DFT results

compound & case & functional & remark & result \\
\hline
amorphous Ga-Zn oxide (Ga:Zn = 1:5) & O atom (bonded to 4 Zn at 1.94 to 2.09 Å), defect-free, quenched sample 3 & r2SCAN & such values missed their lab check; a learned potential made the glass & NQCC C_Q for ¹⁷O -2.58 MHz; η_Q 0.59 \\
F⁻-induced Si–O bond scission in the SiO2 model cluster Si(OH)2F-OSiH3 in water & 1 further explicit water, etchant at 1 mol/L, associative path & LC-ωPBE-D3(BJ)/SMD//B3LYP-D4 & this method missed its lab check; with so few waters the separated reactants lie too high, so the etchant seems too reactive & ΔG_RC relative to isolated reactants (T = 25 °C) -21.2 kJ mol⁻¹; relative Gibbs energy of TS1 (Si-F formation, 25 °C, separated reactants taken as zero) -0.7 kJ mol⁻¹; G_rel of the intermediate (adduct, 25 °C, separated reactants as reference) -33.3 kJ mol⁻¹; Gibbs free energy of TS2 (Si–O bond cleavage with H transfer) relative to the separated reactants at 25 °C 34.3 kJ mol⁻¹; ΔG(separated reactants → product complex) at 25 °C -22.1 kJ mol⁻¹ \\